{"formula": "amorphous InGaZnO_x (In/Ga/Zn molar ratio 5/1/6)", "case": "Zn atom (bonded to 3 O; to 4 O without the defect; 1.74 Å from the defect) at an O vacancy (charge 0; the missing O was bonded to 2 In and 2 Zn; nearest metals Zn at 1.7 Å, In at 1.8 Å, In at 2.0 Å, Zn at 2.4 Å and Zn at 3.1 Å)", "xc": "r2SCAN meta-GGA", "remark": "not checked against measurements; a learned potential made the glass; with the core hole its sign may differ", "initial-state Zn 1s binding-energy shift (relative to its element's mean in the defect-free film) [eV]": 0.92, "initial-state Zn 1s binding-energy shift (relative to the same atom without the defect) [eV]": 0.91}
{"formula": "gaseous Hf(NCO)2", "case": "name: bis(isocyanato)hafnium", "xc": "binary-encounter-Bethe (BEB) theory on Hartree-Fock orbitals with an ωB97M-V threshold", "remark": "not checked against measurements; Hartree-Fock's electronic state may differ from DFT's", "electron-impact ionization rate coefficient (Maxwellian electrons, kT = 2 eV) [m³/s]": 7.5e-16, "electron-impact ionization rate coefficient (Maxwellian electrons, kT = 3 eV) [m³/s]": 4.1e-15, "electron-impact ionization rate coefficient (Maxwellian electrons, kT = 5 eV) [m³/s]": 2e-14, "electron-impact ionization rate coefficient (Maxwellian electrons, kT = 10 eV) [m³/s]": 9e-14}